Simulation summary

La2FeNiGa4 (#38), (001) biaxial strain, ε = +3.6%
functional: GGA-PBE
density of states within about 0.2 eV of the Fermi energy: 0.745 states/eV per atom
spin polarization ratio near the Fermi energy: -1.21 %
maximum spin magnetic moment on a single atom: 2.140 μB
strain energy Es: 20.16 meV atom⁻¹
average in-plane stress (tensile positive): 4.398 GPa